Computed values

According to HSE12s, the (101) Nb2Si surface in I4/mcm (7.8 Å thick layer) has a calculated band gap of 0.0 eV.
According to HSE06 hybrid DFT, ZrTiN2 in I4_1/amd has a calculated band gap of 0.0 eV.
At the r2SCAN meta-GGA level, neutral indium on the tellurium site (In_Te) (site 2 of 3) in In8Te3Se3S2 in Pm (32-atom supercell, elemental reference states) (remark: doubtful: it includes the strain energy of another functional's geometry) shows an energy of formation of 2.4 eV.
According to MACE-MPA-0 (machine-learned potential), Sc5CoAg4 in P4/mmm has a volume of 19 Å^3/atom.
According to GW (G0W0@r2SCAN), the neutral oxygen vacancy (V_O) (next to 1 Mn and 2 Sc) in Sc2MnTeO8 in Cmmm (cell size N_atoms = 24) has a calculated max. energy gap near E_F of 2.385 eV and a calculated gap between the highest occupied and lowest unoccupied levels of 2.385 eV.
According to HSE06 hybrid DFT, the neutral arsenic vacancy (V_As) (site 1 of 2) in Al6P3As2Sb in Cm (cell size N_atoms = 36) has a calculated max. energy gap near E_F of 0.506 eV and a calculated gap between the highest occupied and lowest unoccupied levels of 0.000 eV.
According to PET-OMAD-S (machine-learned potential), K2LiGaP2 in Ibam has a volume of 23 Å^3/atom.
According to r2SCAN meta-GGA, the (11-20) Ni3Cu surface in R-3m (6.2 Å thick layer) has a DOS within ~0.2 eV of E_F of 1.034 states/eV per atom, a spin polarisation in the vicinity of the Fermi level of -73.27 % and a largest single-site spin moment (m_max) of 0.837 μB.
At the r2SCAN meta-GGA level, Br substituting for Se (site 2 of 2) in Zn4SSeTe2 in R3m (1 in 6) shows a cell length a of 4.156 Å, a lattice parameter c of 80.87 Å, an average nearest-neighbor distance at the 4-coordinate dopant site of 2.724 Å and a relative change in volume per atom of 1.770 %.
At the MACE-MPA-0 (machine-learned potential) level, the neutral cobalt vacancy (V_Co) in Ru2CoNi2Al3 in R3m (32-atom supercell, elemental reference states) shows an energy of formation of 1.1 eV.
At the HSE06 hybrid DFT level, Ba3Sr3TiO8 in C2/m shows a volume of 18 Å^3/atom.
At the HSE06 hybrid DFT level, Cl substituting for Te (next to 3 Na, 1 Sr and 2 Th) in Na2SrThTe4 in P2/m (1 in 16) shows a calculated max. energy gap near E_F of 1.327 eV, a calculated gap between the highest occupied and lowest unoccupied levels of 0.400 eV, a net magnetic moment of the simulation cell (spin only) of 1 μB and a largest single-site spin moment (m_max) of 0.239 μB.
At the r2SCAN meta-GGA level, indium-site lithium (Li_In) in zincblende indium mononitride (on 1 of 27 sublattice sites) shows a cell length a of 4.992 Å, an average nearest-neighbor distance at the 4-coordinate dopant site of 2.181 Å and a relative change in volume per atom of -0.431 %.
According to r2SCAN meta-GGA, the (110) FrK2As surface in Fm-3m (11.7 Å thick layer) has an electron affinity χ of 1.9 eV.
According to HSE06 hybrid DFT, phosphorus-site selenium (Se_P) in SrYPt2P2 in P-3m1 (on 1 of 8 sublattice sites) has a DOS within ~0.4 eV of E_F of 0.178 states/eV per atom.
At the r2SCAN+D3(BJ)-ATM level, Ga substituting for Zn in Nb4ZnC2P in P-6m2 (1 in 4) shows a DOS within ~0.4 eV of E_F of 0.335 states/eV per atom.
According to r2SCAN+rVV10, the (100) layered perovskite Sr2VO4 surface (9.4 Å thick layer) has a WF of 2.7 eV.
According to r2SCAN meta-GGA, the (110) Ti4MoBi surface in C2/m (12.9 Å thick layer) has an average nearest-neighbour interatomic distance of 2.651 Å, a geometric slab thickness excluding atomic radii of 12.40 Å and a shortest interatomic distance of 2.366 Å.
At the r2SCAN meta-GGA level, neutral platinum on the cobalt site (Pt_Co) (site 2 of 2) in Co2PtNi2Al5 in P4mm (cell size N_atoms = 40) shows a mean outward NN displacement Δr around the defect of 0.085 Å and a greatest distance moved by any host atom of 0.231 Å.
At the r2SCAN meta-GGA level, neutral titanium on the germanium site (Ti_Ge) in Ti3Ge in Pm-3n (supercell of 32 atoms, under germanium-rich conditions) shows an energy of formation of 2.5 eV.
According to r2SCAN+D3(BJ), a sheet of LiCdI3 in C2/m (1 layer) has an electron affinity χ of 3.3 eV.
According to rVV10, iron-site copper (Cu_Fe) in FeZrBr6 in C2/m (on 1 of 4 sublattice sites) (remark: doubtful: the moment doesn't fit the electron count, so bands are partly filled on this k-mesh) has a net magnetic moment of the simulation cell (spin only) of 3.805 μB and a largest single-site spin moment (m_max) of 3.531 μB.
At the DFT (PBEsol) level, the (100) Cu2InAlS2Se2 surface in C2 (13.8 Å thick layer) shows a valence band maximum below the vacuum level of 4.9 eV.
According to DFT (PBEsol), the (010) surface of MoCS in Cmc21 (15.1 Å film) has a WF of 4.9 eV.
At the r2SCAN meta-GGA level, the (010) Bi2InS4Cl surface in C2/m (5.8 Å thick layer) shows a valence band maximum below the vacuum level of 5.8 eV.
According to MACE-MPA-0 (machine-learned potential), the neutral rhodium vacancy (V_Rh) in Sr3Rh2Cu in R-3c (24-atom supercell, elemental reference states) has an energy of formation of 0.6 eV.
At the r2SCAN meta-GGA level, vanadium-site germanium (Ge_V) in aluminium orthovanadate (AlVO4) in F-43m (on 1 of 4 sublattice sites) shows a substitution energy E_sub of 5.6 eV.
At the HISS+SOC level, a (010)-oriented surface of magnesium telluride (MgTe) in Pmmn (7.0 Å thick layer) shows a calculated band gap of 3.2 eV. Experiment gives bulk MgTe (phase not stated) a band gap of 3.5 eV (approximate value).
At the DFT-LDA level, selenium-site arsenic (As_Se) (site 1 of 2) in SrCa5Se6 in C2/m (on 1 of 18 sublattice sites) (remark: doubtful: the moment doesn't fit the electron count, so bands are partly filled on this k-mesh) shows a net magnetic moment of the simulation cell (spin only) of 0.760 μB and a largest single-site spin moment (m_max) of 0.201 μB.
At the PET-OMat-S (machine-learned potential) level, molybdenum-site zirconium (Zr_Mo) in TaMoN in P4/nmm (on 1 of 8 sublattice sites) shows a substitution energy E_sub of 0.6 eV.
At the r2SCAN meta-GGA level, Mn substituting for Fe (site 1 of 2) in TaFe2Pt in I-4m2 (1 in 18) shows a DOS within ~0.4 eV of E_F of 0.622 states/eV per atom, a spin polarisation in the vicinity of the Fermi level of -51.29 %, a net magnetic moment of the simulation cell (spin only) of 38.62 μB and a largest single-site spin moment (m_max) of 3.370 μB.
According to DFT (PBEsol), a neutral F vacancy (site 1 of 2) in PbGe2F6 in C2/m (36-atom cell) has a net magnetic moment of the simulation cell (spin only) of 1 μB and a largest single-site spin moment (m_max) of 0.087 μB.